{"compound": "wurtzite ZnO(101̄0) hydroxylated to 3.0 terminal and 3.0 bridging OH plus 3.0 adsorbed H₂O per nm²", "system": "surface O atom (bonded to 3 Zn, and to B of the adsorbate; 1.5 Å below the adsorbate-free surface's top heavy atom) beside the adsorbed product of the step O-H* + BCl3 → O-BCl2* + HCl, at a coverage of 0.75/nm²", "method": "PBEsol ΔSCF on r2SCAN+rVV10 geometries", "remark": "its lab check passed, but had no case like this; the product may have lower forms", "core-level O 1s binding energy (from the vacuum level of the adsorbate-free surface, calibrated to one measured line) [eV]": 536.27, "core-level O 1s binding-energy shift (relative to the substrate's own line) [eV]": 1.22}